First-principles data

When NaCuTiS₃ (Pnma, #62) is calculated with HSE06, the calculated bandgap is 0.93 eV. We ran HSE06 on AgTaWO₆ (R3, #146) and found that its calculated bandgap is 3.08 eV. We ran DD-r2SCANH with spin-orbit coupling on In₇AlAs₈ (F-43m, #216) and found that its calculated bandgap is 0.66 eV. When AgMgGaTe₃ (Cm, #8) is calculated with DD-r2SCANH with spin-orbit coupling, the calculated bandgap is 1.18 eV. When Fe₂TiO₅ (Cmcm, #63) is calculated with HSE06, the calculated bandgap is 3.54 eV. In the lab, it shows a band gap of 2.2 eV. We ran HSE06 on Ag₂MgGeO₄ (Pc, #7) and found that its calculated bandgap is 2.14 eV. We ran r²SCAN on K₂Pd₄P₃ (I-4m2, #119) and found that its calculated bandgap is 0.00 eV. We ran GW (G0W0@r2SCAN) on Ca6OS5 (C2/m) (start: r²SCAN) and found that its calculated bandgap is 4.50 eV. We ran r2SCAN+rVV10 on MgHg2Te3 (Cc) and found that its calculated bandgap is 0.65 eV. When KTaO(P₂O₇) (P2₁/c, #14) is calculated with an optimally tuned hybrid with spin-orbit coupling, the calculated bandgap is 7.62 eV. When SbO(PO₄) (P2₁2₁2₁, #19) is calculated with HSE06, the calculated bandgap is 4.65 eV. When NaSr₄B₃N₆ (Im-3m, #229) is calculated with HSE06, the calculated bandgap is 3.11 eV. When Al5S8 (F-43m) is calculated with r2SCAN+rVV10, the calculated bandgap is 0.00 eV. We ran r²SCAN on HfTi5N5 (C2/m) and found that its calculated bandgap is 0.00 eV. When KAuS₂ (P4/mbm, #127) is calculated with HSE06, the calculated bandgap is 1.98 eV. We ran HSE06 on CuMgInTe₃ (Cc, #9) and found that its calculated bandgap is 1.43 eV. We ran G0W0 with spin-orbit coupling on Mg₂ZnTe₃ (Cc, #9) and found that its calculated bandgap is 3.26 eV. When Ti₂V(PO₄)₃ (Cmcm, #63) is calculated with r2SCAN+U, the calculated bandgap is 1.27 eV. We ran HSE06 on Ba₂Ag₂Te₃ (C2/m, #12) and found that its calculated bandgap is 1.98 eV. We ran DD-r2SCANH with spin-orbit coupling on Mg₄CdSe₅ (R3m, #160) and found that its calculated bandgap is 3.35 eV. We ran r2SCAN+U on LiV(PO4)F (P-1) and found that its calculated bandgap is 1.37 eV. We ran an optimally tuned hybrid with spin-orbit coupling on BaMg₂Cl₆ (P-31m, #162) and found that its calculated bandgap is 9.11 eV. When Bi₂O₂(C₄O₄) (C2/m, #12) is calculated with HSE06, the calculated bandgap is 2.89 eV. When Ba2CuScO4 (P4/mmm) is calculated with r2SCAN0, the calculated bandgap is 4.44 eV.